{"formula": "intermetallic RuCoNiAl3", "sg": "P3m1", "case": "point defect Pd_Ru, 16.7% Pd doping", "xc": "PBE", "density of electronic states g(E) within roughly 0.4 eV on either side of the Fermi level [states/eV per atom]": 0.481, "spin polarization near the Fermi level [%]": 3.22, "net spin magnetization integrated over the cell [μB]": 0.923, "maximum atom-resolved spin moment [μB]": 0.128}
{"formula": "intermetallic AgCuIn4", "sg": "I422", "case": "point defect Pt_Ag, sublattice concentration 1/4", "xc": "r²SCAN", "density of electronic states g(E) within roughly 0.4 eV on either side of the Fermi level [states/eV per atom]": 0.374}
{"formula": "ZrWN2", "sg": "P-6", "xc": "optB88-vdW", "density of electronic states g(E) within roughly 0.4 eV on either side of the Fermi level [states/eV per atom]": 0.164}
{"formula": "Ti2SSe3", "sg": "P3m1", "case": "point defect Ta_Ti (next to 6 Se), sublattice concentration 1/8", "xc": "PBE+D3(BJ)", "remark": "doubtful", "density of electronic states g(E) within roughly 0.4 eV on either side of the Fermi level [states/eV per atom]": 0.452}